First-principles data

Within r2SCAN, Ti₃Si in Cmcm is found to have a computed band gap of 0.00 eV.